| compound | symmetry | system | functional | remark | electron affinity [eV] | measured |
|---|---|---|---|---|---|---|
| Ga₂SbBi (112̄0) | R3m, no. 160 | thickness t = 9.0 Å | r2SCAN | - | 3.9 | - |
| ordered HfS₀.₅Se₁.₅ | Pm, no. 6 | 2D form, layer number N = 1 | HSE06@PBE | - | 4.7 | - |
| anatase-type SnO2 | I41/amd | (001) surface, 15.6 Å film | HSE06 | doubtful: the step to a band edge, which was taken from another method's bands, may not hold here | 6.3 | SnO2 (P42/mnm): electron affinity 4.8 eV |
| GeSb₂Te₄ (GST124) | R3m, no. 160 | 2D form, layer number N = 1 | rev-vdW-DF2 | doubtful | 4.4 | - |
| ordered ZnS₀.₅Se₀.₅ (112̄0) | R3m, no. 160 | thickness t = 5.8 Å | PBE | - | 3.6 | - |
| Cd₃SSeTe (010) | Cm, no. 8 | thickness t = 8.8 Å | PBE | - | 4.2 | - |
| GeS (germanium monosulfide) | - | neutral germanium-on-sulfur antisite in a sheet, 32-atom simulation cell | TPSS | - | 4.2 | - |
| AuAlSe2 | Pmn21 | sheet, 3 layers | HSE06@PBE | doubtful | 4.4 | - |
| BiSbTe₃ | R3m, no. 160 | 2D form, number of layers: 2 | HSE06 | doubtful | 4.4 | - |
| GaAlO3 | R-3 | (0001) surface, 4.5 Å film | HSE06@PBE | - | 2.8 | - |
| LiAg₃Cl₄ (100) | C2/m, no. 12 | thickness t = 6.4 Å | PBE | - | 3.9 | - |
| Mg₃SSeTe (112̄0) | P3m1, no. 156 | thickness t = 6.4 Å | PBEsol | - | 3.4 | - |
| ordered SnPtS₃.₅Se₀.₅ | Cm, no. 8 | 2D form, number of layers: 2 | HSE06@PBE | doubtful | 4.8 | - |
| Cd4S3Se | P3m1 | (11-20) surface, 6.4 Å film | PBE | - | 4.1 | - |
| MoWS4 | - | sheet | HSEsol | - | 4.1 | - |
| anticotunnite sodium sulfide (010) | - | thickness t = 8.6 Å | PBE | - | 2.1 | - |
| ZnSe (zinc selenide) | - | film with its surfaces parallel to the (101̄0) planes, thickness ≈ 10 Å, Te substituted for the outermost Se | r2SCAN | - | 3.6 | - |
| Ga2TeSe | R3m | sheet, 4 layers | PBE+D3 | doubtful | 5.1 | - |
| Mg3STe2 | P3m1 | (11-20) surface, 6.5 Å film | PBEsol | - | 3.3 | - |
| KF | Fm-3m | (001) surface, 21.2 Å film | HSE06 | - | 0.8 | - |
| 1T-tin diselenide | P3̄m1, no. 164 | 2D form, number of layers: 5 | PBE0@PBE | - | 4.9 | SnSe2 (P-3m1): electron affinity 5.18 eV (n-type) |
| Sb2Se3 | Pnma | sheet, 3 layers | PBE+D3(BJ) | - | 4.2 | Sb2Se3 (Pnma): electron affinity 4.15 eV |
| Al₂S₃ (aluminum sulfide) | R3̄c, no. 167 | (101̄0) surface, thickness t = 5.2 Å | LDA | - | 3.8 | - |
| galena (PbS) | Fm-3m | (001) surface, 5.9 Å film | PBE | - | 2.8 | PbS (Fm-3m): electron affinity 4.6 eV (300 K) |